Computed values

At the r²SCAN level, Lu on Hf's site next to Sn on Hf's site in monoclinic HfO2 (space group P21/c) (in its lowest form at each charge) (remark: not checked against measurements) shows a lowest principal value of the elastic dipole (positive if it expands the crystal) (charge -1, Fermi level at the valence band top) of 3.6 eV, a middle principal value of the elastic dipole (positive if it expands the crystal) (charge -1, Fermi level at the valence band top) of 6.2 eV and a highest principal value of the elastic dipole (positive if it expands the crystal) (charge -1, Fermi level at the valence band top) of 13.0 eV. According to HSE06, As on Si's site next to C on Si's site in α-quartz SiO2 (space group P3221) (in its lowest form at each charge) (remark: not checked against measurements) has a lowest principal value of the elastic dipole (positive if it expands the crystal) (charge +1, Fermi level at the valence band top) of -8.7 eV, a middle principal value of the elastic dipole (positive if it expands the crystal) (charge +1, Fermi level at the valence band top) of -6.7 eV and a highest principal value of the elastic dipole (positive if it expands the crystal) (charge +1, Fermi level at the valence band top) of 0.9 eV. According to DD-r²SCAN, S on N's site next to a vacancy of Ga in wurtzite GaN (space group P63mc) (in its lowest form at each charge) (remark: not checked against measurements) has a lowest principal value of the elastic dipole (positive if it expands the crystal) (charge -1, Fermi level at the valence band top) of 7.4 eV, a middle principal value of the elastic dipole (positive if it expands the crystal) (charge -1, Fermi level at the valence band top) of 11.4 eV and a highest principal value of the elastic dipole (positive if it expands the crystal) (charge -1, Fermi level at the valence band top) of 16.7 eV. According to r²SCAN, O_i–Al_Si in 4H-SiC (most favourable atomic arrangement for each defect charge) (remark: not checked against measurements) has a lowest principal value of the elastic dipole (positive if it expands the crystal) (charge 0) of 12.4 eV, a middle principal value of the elastic dipole (positive if it expands the crystal) (charge 0) of 12.7 eV and a highest principal value of the elastic dipole (positive if it expands the crystal) (charge 0) of 30.5 eV.